According to SG4, ScZrZn3 (Cmcm) has a density of states within about 0.2 eV of the Fermi level of 0.855 states/eV per atom.
According to r2SCAN+D3(BJ), the (110) surface of Sc5Rh4Sn (P4/mmm) (8.9 Å film) has a density of states within about 0.2 eV of the Fermi level of 0.688 states/eV per atom.
According to mBEEF, a (001)-oriented surface of Hf6CuZn5 (Immm) (20.7 Å thick) has a density of states within about 0.2 eV of the Fermi level of 0.712 states/eV per atom.
According to HSE06, a (110)-oriented surface of AgInSn (F-43m) (7.0 Å thick) has a density of states within about 0.2 eV of the Fermi level of 0.486 states/eV per atom.
According to PBEsol, a (100)-oriented surface of Ag7Cu2 (C2/m) (8.6 Å thick) has a density of states within about 0.2 eV of the Fermi level of 0.282 states/eV per atom.
At the PBEsol level, a (110) film of BaGa2Al4 (about 9 Å thick (on the ordered crystal's own axes)) (remark: doubtful) shows a density of states within about 0.2 eV of the Fermi level of 0.380 states/eV per atom.
At the MVS level, the (110) surface of CrPd4 (I4/m) (8.6 Å film) (remark: not the ground state) shows a density of states within about 0.2 eV of the Fermi level of 1.278 states/eV per atom, a spin polarisation near the Fermi level of 76.36 % and a largest spin moment on one atom of 3.606 μB.
According to PBEsol, a (010)-oriented surface of La2Co2Ge2N (C2/m) (7.9 Å thick) has a density of states within about 0.2 eV of the Fermi level of 0.806 states/eV per atom.
According to HISS+SOC, La2NiCuGe2 (P-6m2) has a density of states within about 0.2 eV of the Fermi level of 0.274 states/eV per atom.
According to r2SCAN, a (11-20)-oriented surface of TiCo2Al2 (R3m) (4.1 Å thick) (remark: doubtful: the cells may differ in a second way, such as a distortion that only some of them made, so their differences needn't come from the stated change) has a density of states within about 0.2 eV of the Fermi level of 0.839 states/eV per atom, a spin polarisation near the Fermi level of -18.43 % and a largest spin moment on one atom of 1.665 μB.
According to PBEsol, a (10-11)-oriented surface of ordered Ga0.4Al0.6 (R-3m) (10.0 Å thick) has a density of states within about 0.2 eV of the Fermi level of 0.421 states/eV per atom.
According to mBEEF, a (11-20)-oriented surface of CoNiCuAl2 (P3m1) (3.9 Å thick) has a density of states within about 0.2 eV of the Fermi level of 0.650 states/eV per atom.
At the PBEsol level, the (100) surface of Y5SnSe4 (I4/m) (9.2 Å film) (remark: doubtful) shows a density of states within about 0.2 eV of the Fermi level of 0.372 states/eV per atom.
At the SOGGA level, the (110) surface of Y2AuAg3 (P4mm) (7.8 Å film) shows a density of states within about 0.2 eV of the Fermi level of 0.701 states/eV per atom.
At the HSE06 level, Mn2FePtNi2 (P4mm) (remark: doubtful: the run may have ended in a false, metastable or unconverged electronic or spin state) shows a density of states within about 0.2 eV of the Fermi level of 0.264 states/eV per atom, a spin polarisation near the Fermi level of -20.29 % and a largest spin moment on one atom of 4.165 μB.
According to PBEsol, the (010) surface of CaNi2P4 (Fddd) (9.2 Å film) has a density of states within about 0.2 eV of the Fermi level of 0.463 states/eV per atom.
At the SCAN+rVV10 level, a (001)-oriented surface of CaMgIn (Pnma) (8.7 Å thick) shows a density of states within about 0.2 eV of the Fermi level of 0.874 states/eV per atom.
At the PBEsol level, a (001)-oriented surface of Sc4BBi2 (I4/mmm) (15.0 Å thick) shows a density of states within about 0.2 eV of the Fermi level of 0.729 states/eV per atom.
At the HSE06 level, a (100) film of BaFeSi3 (about 8 Å thick (on the ordered crystal's own axes), with Cu for the outermost Fe) shows a density of states within about 0.2 eV of the Fermi level of 0.334 states/eV per atom.
According to WC, the (110) surface of TaRu2In (Fm-3m) (4.5 Å film) (remark: doubtful) has a density of states within about 0.2 eV of the Fermi level of 1.019 states/eV per atom.
At the r2SCAN level, a (0001)-oriented surface of TiRh3 (P63/mmc) (10.8 Å thick) shows a density of states within about 0.2 eV of the Fermi level of 0.882 states/eV per atom.
According to PBEsol, Ta2NbRu (Fm-3m) has a density of states within about 0.2 eV of the Fermi level of 0.612 states/eV per atom and a mean Fermi velocity of 5.083 10⁵ m/s.
According to optPBE-vdW, a (010)-oriented surface of TiRu6Al5 (Cmmm) (6.3 Å thick) has a density of states within about 0.2 eV of the Fermi level of 0.915 states/eV per atom.
According to PBEsol, cobalt metal (P6/mmm) has a density of states within about 0.2 eV of the Fermi level of 0.720 states/eV per atom, a mean Fermi velocity of 3.543 10⁵ m/s, a spin polarisation near the Fermi level of -51.94 % and a largest spin moment on one atom of 1.703 μB. In experiments on Co (P63/mmc), the ordered moment is 1.72 μB (for Co, 0 K, neutron diffraction).
According to HSE06, a (11-20)-oriented surface of Ni2AgAl3 (P3m1) (6.9 Å thick) (remark: doubtful) has a density of states within about 0.2 eV of the Fermi level of 0.332 states/eV per atom.
At the PBEsol level, a (10-11) film of Fe3AlGe (about 8 Å thick (on the ordered crystal's own axes), with In for the outermost Al) shows a density of states within about 0.2 eV of the Fermi level of 0.778 states/eV per atom, a spin polarisation near the Fermi level of -11.73 % and a largest spin moment on one atom of 1.900 μB.
According to HSE03, a (100)-oriented surface of YPt2Cu (I4/mmm) (8.2 Å thick) has a density of states within about 0.2 eV of the Fermi level of 0.292 states/eV per atom.
At the LDA level, Ca6NiAs2 (P-62m) shows a density of states within about 0.2 eV of the Fermi level of 0.624 states/eV per atom.
According to PBEsol, a (110)-oriented surface of α-zirconium monosilicide (Pnma) (8.3 Å thick) has a density of states within about 0.2 eV of the Fermi level of 0.486 states/eV per atom.
According to r2SCAN, a (110)-oriented surface of MnFe2Ge (F-43m) (7.9 Å thick) has a density of states within about 0.2 eV of the Fermi level of 0.524 states/eV per atom, a spin polarisation near the Fermi level of -20.38 % and a largest spin moment on one atom of 3.973 μB.
At the r2SCAN level, a (100) film of LuFe4Ge2 (about 10 Å thick, with Pb for the outermost Ge) shows a density of states within about 0.2 eV of the Fermi level of 0.850 states/eV per atom, a spin polarisation near the Fermi level of -21.68 % and a largest spin moment on one atom of 2.725 μB.
At the PBEsol level, a (001)-oriented surface of ZrFe4Si2 (P42/mnm) (3.7 Å thick) shows a density of states within about 0.2 eV of the Fermi level of 1.179 states/eV per atom, a spin polarisation near the Fermi level of -17.33 % and a largest spin moment on one atom of 2.082 μB.